Calculated properties

Task: estimate the DFT (r2SCAN) result for the (111) surface of BiInO3 (bismuth indium oxide) (Pbam) (remark: perhaps lowered by a distortion).
Answer: surface energy 0.96 J/m2

Task: estimate the DFT (r2SCAN) result for Au2HfO5 (gold hafnium oxide) (Fdd2).
Answer: ΔE_f -1.44 eV atom⁻¹

Task: estimate the DFT (r2SCAN) result for Li2MoTe3 (P-1).
Answer: mass per unit volume 5.25 g/cc, E_compound − E_competing phases 41 meV atom⁻¹, cohesive energy of the solid 3.31 eV atom⁻¹ and N(E_F) 0.18 per eV per atom

Task: estimate the DFT (r2SCAN) result for GeW2O6 (I4/mmm).
Answer: net magnetic moment μ 0.00 μ_B/atom

Q: What does DFT (r2SCAN) give for Be2SiON2 (Cmc21)?
A: The rigidity modulus is 167 GPa and the Young modulus is 402 GPa.

Task: estimate the DFT (r2SCAN) result for Sc4ZrN2 (Cmc21) (remark: the magnetic order is undecided).
Answer: maximum magnetic moment on an individual atom 0.22 Bohr magnetons, net magnetization 0.09 T, absolute value of the spin polarization at E_F 15 % and ferromagnetic stabilization energy relative to the lowest competing magnetic order 0.0 meV per magnetic atom

Q: What does r2SCAN+rVV10 give for SnTeO4 (Pna21)?
A: The atomic volume is 12.6 Å3/atom.

Task: estimate the r2SCAN+rVV10 result for NaCdAs (P63mc).
Answer: mass per unit volume 5.35 g/cc and cohesive energy of the solid 2.32 eV atom⁻¹

Q: What does DD-r2SCANH give for BeO (beryllium oxide) (P6222)?
A: The DD-r2SCANH minimum direct gap minus fundamental gap is 0.34 eV.

Task: estimate the r2SCANh result for MgBeH4 (magnesium beryllium hydride) (Cmcm).
Answer: mean reaction energy for full H2 release 0.56 eV per molecule and theoretical weight loss on complete H2 release 10.80 %

Q: What does DFT (r2SCAN) give for ScRhP (scandium rhodium phosphide) (P-62m)?
A: The net magnetic moment μ is 0.00 μ_B/atom.

Q: What does r2SCAN+rVV10 give for FeIn2Se3S (P-1)?
A: The mass per unit volume is 5.43 g/cc, the E_compound − E_competing phases is 16 meV atom⁻¹, the cohesive energy of the solid is 3.67 eV atom⁻¹ and the N(E_F) is 0.04 per eV per atom.

Q: What does r2SCAN+U+rVV10 give for Nb2VO7 (niobium vanadium oxide) (C2/c)?
A: The calculated smallest direct gap is 0.96 eV.

Task: estimate the DFT (r2SCAN) result for Co3SnSi (cobalt tin silicide) (P-6m2).
Answer: net magnetic moment μ 0.00 μ_B/atom

Task: estimate the DFT (r2SCAN) result for Zr3O (zirconium oxide) (R-3).
Answer: net magnetic moment μ 0.00 μ_B/atom

Q: What does DFT (r2SCAN) give for ScTi2Mn intermetallic (I4/mmm)?
A: The maximum magnetic moment on an individual atom is 3.80 Bohr magnetons, the net magnetization is 0.01 T and the absolute value of the spin polarization at E_F is 0.00 %.

Task: estimate the r2SCAN+U result for CuFeSc2O5 (copper iron scandium oxide) (P-6m2).
Answer: maximum magnetic moment on an individual atom 3.76 Bohr magnetons and ferromagnetic stabilization energy relative to the lowest competing magnetic order -246.6 meV per magnetic atom

Task: estimate the r2SCAN+rVV10 result for CoPt2Te4 (cobalt platinum telluride) (Fd-3m).
Answer: net magnetic moment μ 0.00 μ_B/atom

Task: estimate the diffusion Monte Carlo on cohesion (with LDA's fixed nodes) result for cristobalite-type BPO4.
Answer: DMC cohesive energy 5.98 eV atom⁻¹

Q: What does r2SCAN+U give for TiW2O6 (titanium tungsten oxide) (Cmmm)?
A: The net magnetic moment μ is 0.00 μ_B/atom.

Task: estimate the r2SCAN+U result for MnF2 (manganese fluoride) (P-31m).
Answer: calculated smallest direct gap 3.73 eV
Experimentally, MnF2 (rutile, P42/mnm) has a band gap of 9.0 eV.

Q: What does r2SCAN+rVV10 give for Cd3Sb2S (0001) (P-6m2)?
A: The surface energy is 0.32 J/m2.

Q: What does hybrid DFT (HSE06) give for Ba2Sn intermetallic (Fm-3m)?
A: The calculated smallest direct gap is 0.53 eV.

Q: What does DFT (r2SCAN) give for SnGeC (P-3) (remark: the magnetic order is undecided)?
A: The maximum magnetic moment on an individual atom is 0.16 Bohr magnetons, the net magnetization is 0.01 T and the absolute value of the spin polarization at E_F is 27 %.